Calculated properties

[PBEsol ΔSCF on r2SCAN+rVV10 geometries] amorphous Al2O3 with 7.2 F per nm², F atom (in CF; bonded to C) of reacted CF2 (split into CF (on Al and O) and F (on Al)), coverage 0.90 per nm² (remark: its lab check passed, but had no case like this; one small patch, and a learned potential made the glass; the surface is metastable, as it has a lower form; other products may be lower): F 1s BE (vs. E_vac of the adsorbate-free surface, one-point calibration to experiment) = 693.82 eV
[DD-RSH-CAM] Pb2ZrTiO6 (R3m), Pd on Pb's site, on the 3a site with 9 O neighbours at a mean 2.77 Å: Pd–O nearest-neighbour bond length for charge +2 = 1.98 Å, off-center displacement of Pd (charge state +2) = 1.96 Å, Pd–O nearest-neighbour bond length for charge +1 = 1.99 Å, off-center displacement of Pd (charge state +1) = 1.70 Å, Pd–O nearest-neighbour bond length for charge 0 = 2.01 Å, off-center displacement of Pd (charge state 0) = 1.49 Å
[DD-PBE0 on r2SCAN geometries] Mn interstitial in a-HfSiO₄, q = 0 e, averaged over the simulation cells (remark: not checked against measurements; a learned potential made the glass; a lower path may be missing): ΔE‡ for 10 Å migration from the lowest-energy site = 2.19 eV
[HSE06 on r2SCAN geometries] In-Ga-Zn oxide (amorphous, 1:3:2 metal atomic ratio), O atom (bonded to 1 In and 2 Ga; 3.36 Å from the defect) at an O vacancy with one H 3.8 Å away (charge -1; as H on metal; the missing O was bonded to 3 Ga; the metals nearest to the vacant site are Ga at 1.4 Å, In at 2.1 Å, Zn at 2.4 Å, Ga at 3.3 Å and Ga at 3.4 Å) (remark: such values missed their lab check; a learned potential made the glass; metals trap two of the electrons, and in HSE06 such forms are almost never as stable as charge +1): nuclear quadrupole coupling constant C_Q of ¹⁷O = 5.78 MHz